Calculated properties

## ZrTiSi4 (space group F222), (110) surface, 4.3 Å film
PBEsol results
remark: doubtful: it includes the strain energy of another functional's geometry
surface energy σ: 2.0 J/m2

## Al₃N₂P (space group P3m1, trigonal), iron replacing aluminum (site 3 of 6), 1 of 18 replaced
PBE results
density of states N(E) averaged over approximately E_F ± 0.4 eV: 0.129 states/eV per atom
spin polarization P close to the Fermi level: -47.28 %
total spin moment m_s of the cell: 4.187 μ_B
highest spin magnetic moment among all atomic sites: 3.319 μ_B

## PbCdTe2 (space group R-3m)
PBE results
average volume per atom: 32 Å³/atom

## ZrGeSi4N8 (space group Pm)
GFN1-xTB (tight binding) results
remark: doubtful: it relaxed to a cell whose proportions differ from the given one's by over 8%
average volume per atom: 12 Å³/atom

## InGaNAs (space group Pmc21)
PBE results
density of states N(E) averaged over approximately E_F ± 0.4 eV: 0.174 states/eV per atom

## (112̄0) TiNbCN surface (space group R3m, rhombohedral), d_slab = 7.6 Å
SevenNet-0 (machine-learned potential) results
surface energy σ: 2.4 J/m2

## Ba₂ScCAs (space group P6̄m2, hexagonal)
AM05 results
remark: doubtful: it includes the strain energy of another functional's geometry
E_f: -0.1 eV per atom

## SnSSe (space group P3m1, trigonal), nanosheet, N = 2 layers
LDA results
conduction-band effective mass: 0.32 m_0

## (100) NiFe surface (space group C2/m, monoclinic), d_slab = 4.1 Å
PBE results
density of states N(E) averaged over approximately E_F ± 0.2 eV: 1.167 states/eV per atom
spin polarization P close to the Fermi level: -70.32 %

## AlN, (110) film, about 11 Å thick, with Sc for the outermost Al
HSE06 results
CBM depth below vacuum: 1.7 eV

## Nb₅W₃Se₈S₈ (space group P1, triclinic)
vdW-DF-C09 results
remark: doubtful
density of states N(E) averaged over approximately E_F ± 0.4 eV: 0.508 states/eV per atom

## ordered Mg₀.₁₂₅Cd₀.₃₇₅Zn₀.₅Se (space group P3m1, trigonal)
PBE results
directionally averaged hole effective mass (harmonic mean): 0.255 m_0
mixing energy relative to CdZnSe₂ and MgZnSe₂ in the P3m1 structure: 0.132 meV per atom